Within r²SCAN on r²SCAN+rVV10 geometries, 2H-MoSe2 (P63/mmc) substitutionally doped with arsenic to 6.7×10²⁰ cm⁻³ (2.08% of the selenium sites) (layered crystal in bulk form, neutral dopant superlattice, r2SCAN+rVV10 cell parameters of the undoped host, SOC excluded) (remark: not checked against measurements; the sampled k-points may miss some valleys) is found to have a Fermi level below the valence band edge of 0.262 eV and a Fermi level below the conduction band edge of 1.206 eV.
2H-MoS2 (P63/mmc) substitutionally doped with tantalum to 3.7×10²⁰ cm⁻³ (2% of the molybdenum sites) (layered crystal in bulk form, neutral dopant superlattice, r2SCAN+rVV10 cell parameters of the undoped host, SOC excluded) was studied in TASK on r²SCAN+rVV10 geometries (remark: not checked against measurements), where its Fermi level below the valence band edge equals 0.231 eV and its Fermi level below the conduction band edge equals 1.425 eV.
2H-MoS2 (P63/mmc) substitutionally doped with arsenic to 7.7×10²⁰ cm⁻³ (2.08% of the sulfur sites) (layered crystal in bulk form, neutral dopant superlattice, r2SCAN+rVV10 cell parameters of the undoped host, SOC excluded) was studied in TASK on r²SCAN+rVV10 geometries (remark: not checked against measurements), where its Fermi level below the valence band edge (undoped host with as many holes in rigid bands) equals 0.400 eV and its density of states at the Fermi level (undoped host with as many holes in rigid bands) equals 3.2e+21 per eV per cm³.
2H-MoTe2 (P63/mmc) substitutionally doped with tantalum to 4.1×10²⁰ cm⁻³ (3.12% of the molybdenum sites) (layered crystal in bulk form, neutral dopant superlattice, r2SCAN+rVV10 cell parameters of the undoped host, SOC excluded) was studied in LAK on r²SCAN+rVV10 geometries (remark: not checked against measurements; the sampled k-points may miss some valleys), where its Fermi level below the valence band edge equals 0.075 eV and its Fermi level below the conduction band edge equals 0.998 eV.
heavily doped SiGe (F-43m) with 3.12% substitution of Si by Ga ([Ga] = 7.3×10²⁰ cm⁻³) (ordered alloy, periodically repeated neutral dopants, lattice constants fixed at the undoped r2SCAN values, no SOC) was studied in r²SCAN (remark: not checked against measurements), where its Fermi level below the valence band edge (undoped host with as many holes in rigid bands) equals 0.296 eV and its density of states at the Fermi level (undoped host with as many holes in rigid bands) equals 4e+21 per eV per cm³.
the F-43m phase of SiGe with Al-for-Ge substitution at 6.25% of the Ge positions (doping level 1.5×10²¹ cm⁻³) (ordered alloy, periodically repeated neutral dopants, lattice constants fixed at the undoped r2SCAN values, no SOC) was studied in HSE06 on r²SCAN geometries (remark: not checked against measurements), where its Fermi level below the valence band edge (undoped host with as many holes in rigid bands) equals 0.446 eV and its density of states at the Fermi level (undoped host with as many holes in rigid bands) equals 5.4e+21 per eV per cm³.
2H-WS2 (P63/mmc) substitutionally doped with tantalum to 7.7×10²⁰ cm⁻³ (4.17% of the tungsten sites) (layered crystal in bulk form, neutral dopant superlattice, r2SCAN+rVV10 cell parameters of the undoped host, SOC excluded) was studied in HSE06 on r²SCAN+rVV10 geometries (remark: not checked against measurements), where its Fermi level below the valence band edge (undoped host with as many holes in rigid bands) equals 0.454 eV and its density of states at the Fermi level (undoped host with as many holes in rigid bands) equals 2.9e+21 per eV per cm³.
the F-43m phase of InAs with Ge-for-As substitution at 6.25% of the As positions (doping level 1.1×10²¹ cm⁻³) (ordered neutral dopants, r2SCAN+rVV10 lattice parameters of the pristine host, spin-orbit coupling neglected) was studied in LAK on r²SCAN geometries (remark: not checked against measurements), where its Fermi level below the valence band edge (undoped host with as many holes in rigid bands) equals 0.273 eV and its density of states at the Fermi level (undoped host with as many holes in rigid bands) equals 6.5e+21 per eV per cm³.
Within r²SCAN, 4H-SiC (P63mc) with B on 0.781% of the Si sites (3.8×10²⁰ cm⁻³) (periodic array of neutral dopants, site beside 4 C (hexagonal), at the undoped r2SCAN lattice, site symmetry 3m, no spin-orbit coupling) (remark: not checked against measurements; another form is close in energy, and other methods may prefer it) is found to have a Fermi level below the valence band edge (undoped host with as many holes in rigid bands) of 0.085 eV and a density of states at the Fermi level (undoped host with as many holes in rigid bands) of 6.7e+21 per eV per cm³.
Within HSE06 on r²SCAN geometries, In-doped Ge (Fd-3m, 3.12 at.% substitutional In, 1.4×10²¹ cm⁻³) (neutral dopants arranged periodically, fixed undoped r2SCAN cell, without spin-orbit interaction, E_c evaluated at L) (remark: not checked against measurements) is found to have a Fermi level below the valence band edge of 0.464 eV and a Fermi level below the conduction band edge of 1.083 eV.
Si3Ge (P-4m2) doped with indium to 2.5×10²⁰ cm⁻³ (0.694% of the silicon sites) (ordered alloy, periodic array of neutral dopants, site beside 2 Si and 2 Ge, at the undoped r2SCAN lattice, site symmetry mm2, no spin-orbit coupling) was studied in LAK on r²SCAN geometries (remark: not checked against measurements; another form is close in energy, and other methods may prefer it), where its Fermi level below the valence band edge (undoped host with as many holes in jellium) equals 0.143 eV.
heavily doped Si (Fd-3m) with Ga substituting for 1.56% of the host atoms (7.7×10²⁰ cm⁻³) (periodically repeated neutral dopants, lattice constants fixed at the undoped r2SCAN values, no SOC) was studied in r²SCAN (remark: not checked against measurements), where its Fermi level below the valence band edge equals 0.246 eV and its Fermi level below the conduction band edge equals 0.955 eV.
Si3Ge (P-4m2) doped with gallium to 3.8×10²⁰ cm⁻³ (1.04% of the silicon sites) (ordered alloy, periodic array of neutral dopants, site beside 2 Si and 2 Ge, at the undoped r2SCAN lattice, site symmetry mm2, no spin-orbit coupling) was studied in r²SCAN (remark: not checked against measurements; another form is close in energy, and other methods may prefer it), where its Fermi level below the valence band edge (undoped host with as many holes in rigid bands) equals 0.187 eV and its density of states at the Fermi level (undoped host with as many holes in rigid bands) equals 3.4e+21 per eV per cm³.
GaAs (F-43m) with Mg on 3.12% of the Ga sites (6.9×10²⁰ cm⁻³) (periodic array of neutral dopants, at the undoped r2SCAN lattice, no spin-orbit coupling) was studied in HSE06 on r²SCAN geometries (remark: not checked against measurements), where its Fermi level below the valence band edge equals 0.220 eV and its Fermi level below the conduction band edge equals 1.519 eV.
Within TASK on r²SCAN geometries, 4H-SiC (P63mc) with Ga on 1.56% of the Si sites (7.6×10²⁰ cm⁻³) (periodic array of neutral dopants, site beside 4 C (hexagonal), at the undoped r2SCAN lattice, site symmetry 3m, no spin-orbit coupling) (remark: not checked against measurements; another form is close in energy, and other methods may prefer it) is found to have a Fermi level below the valence band edge of 0.119 eV and a Fermi level below the conduction band edge of 3.031 eV.